sinoite (disilicon dinitride oxide), Sn-for-Si substitution (Sn_{Si}), charge -1, spin 1/2, about C1 symmetry, nucleus: Si with 1 O at 1.64 Å and 3 N at 1.66 to 1.72 Å, 3.09 Å from the atom with the most spin by DD-PBE0 on HSE06 geometries (remark: this charge is never the stable one) → spin density integrated over the atom's Voronoi cell 0.005 electrons
zircon-type hafnium(IV) silicate, Si vacancy (V_{Si}), charge -3, spin 1/2, about Cs symmetry, nucleus: Si with 4 O at 1.62 to 1.63 Å, 3.73 Å from the atom with the most spin by HSE06 (remark: this charge is never the stable one) → spin density integrated over the atom's Voronoi cell 0.010 electrons, s contribution to the site's PAW-sphere spin magnetisation 0.003 electrons, atomic p spin population ρp (PAW sphere) 0.006 electrons, atomic d spin population ρd (PAW sphere) 0.002 electrons
4H-carborundum, Co-for-Si substitution (Co_{Si}), 4H polytype, charge -1, spin 2, on the hexagonal site of Si, about Cs symmetry, nucleus: Co with 4 C at 1.98 to 2.00 Å, part of the defect and with the most spin by HSE06 (remark: the ground state is unsure) → spin density integrated over the atom's Voronoi cell 2.837 electrons, s contribution to the site's PAW-sphere spin magnetisation 0.009 electrons, atomic p spin population ρp (PAW sphere) 0.164 electrons, atomic d spin population ρd (PAW sphere) 2.579 electrons
c-elemental silicon, Li interstitial paired with a vacancy (Li_{i}–V_{Si}), charge +1, spin 1, about Cs symmetry, nucleus: Si with 4 Si at 2.36 to 2.37 Å, 3.68 Å from the atom with the most spin, mean of 2 alike by HSE06 → spin density integrated over the atom's Voronoi cell 0.037 electrons, s contribution to the site's PAW-sphere spin magnetisation 0.003 electrons, atomic p spin population ρp (PAW sphere) 0.014 electrons, atomic d spin population ρd (PAW sphere) 0.001 electrons
low quartz (silicon(IV) oxide), H interstitial paired with a F-for-O substitution (H_{i}–F_{O}), charge -1, spin 1/2, about C1 symmetry, nucleus: Si with 1 H at 1.63 Å, 3 O at 1.67 to 1.71 Å, 1 F at 1.68 Å and 1 Si at 2.58 Å, 2.58 Å from the atom with the most spin by HSE06 (remark: this charge is never the stable one) → spin density integrated over the atom's Voronoi cell 0.110 electrons, s contribution to the site's PAW-sphere spin magnetisation -0.002 electrons, atomic p spin population ρp (PAW sphere) 0.020 electrons, atomic d spin population ρd (PAW sphere) 0.025 electrons
sapphire (aluminum(III) oxide), Cu interstitial (Cu_{i}), charge +2, spin 1/2, about Ci symmetry, nucleus: Cu with 6 O at 1.93 to 2.06 Å and 2 Al at 2.25 Å, part of the defect and with the most spin by r2SCAN on HSE06 geometries → spin density integrated over the atom's Voronoi cell 0.633 electrons
hexagonal La2O3 (space group P-3m1), interstitial H next to interstitial O, charge 0, spin 1/2, about Cs symmetry, nucleus: La with 7 O at 2.30 to 3.00 Å and 1 H at 2.70 Å, 2.54 Å from the atom with the most spin, mean of 2 alike by HSE06 (remark: this charge is never the stable one) → spin density integrated over the atom's Voronoi cell -0.009 electrons, atomic p spin population ρp (PAW sphere) -0.001 electrons, atomic d spin population ρd (PAW sphere) -0.005 electrons, f-projected spin magnetization within the atom's PAW sphere -0.001 electrons
cubic diamond (carbon), interstitial C paired with interstitial C (C_{i}–C_{i}), charge -1, spin 1/2, about C1 symmetry, nucleus: C with 3 C at 1.36 to 1.43 Å, part of the defect, 2.21 Å from the atom with the most spin by r2SCAN on HSE06 geometries → spin density integrated over the atom's Voronoi cell 0.255 electrons
zinc-blende SiGe (space group F-43m, No. 216), Si vacancy paired with a P-for-Si substitution (V_{Si}–P_{Si}), an ordered alloy, charge 0, spin 1/2, about C1 symmetry, nucleus: Si with 4 Ge at 2.40 to 2.49 Å, 5.81 Å from the atom with the most spin by r2SCAN on HSE06 geometries (remark: the ground state is unsure) → spin density integrated over the atom's Voronoi cell 0.042 electrons
monoclinic HfO2 (space group P21/c), N on O's site next to N on O's site, charge +2, spin 1, on the O site with 3 Hf at a mean 2.08 Å and the O site with 3 Hf at a mean 2.08 Å, about C1 symmetry, nucleus: O with 4 Hf at 2.15 to 2.25 Å, 2.84 Å from the atom with the most spin by r2SCAN on HSE06 geometries → spin density integrated over the atom's Voronoi cell 0.025 electrons
β-trisilicon tetranitride (space group P6_3/m, No. 176), C-for-Si substitution paired with a C-for-Si substitution (C_{Si}–C_{Si}), charge +1, spin 1/2, about Cs symmetry, nucleus: Si with 4 N at 1.72 to 1.76 Å, 3.11 Å from the atom with the most spin, mean of 2 alike by DD-PBE0 on HSE06 geometries → spin density integrated over the atom's Voronoi cell 0.000 electrons
zinc-blende GaAs (space group F-43m), N on As's site next to a vacancy of As, charge 0, spin 1/2, about C1 symmetry, nucleus: Ga with 1 N at 2.04 Å and 3 As at 2.49 to 2.50 Å, 3.41 Å from the atom with the most spin by DD-PBE0 on HSE06 geometries (remark: this charge is never the stable one) → spin density integrated over the atom's Voronoi cell 0.016 electrons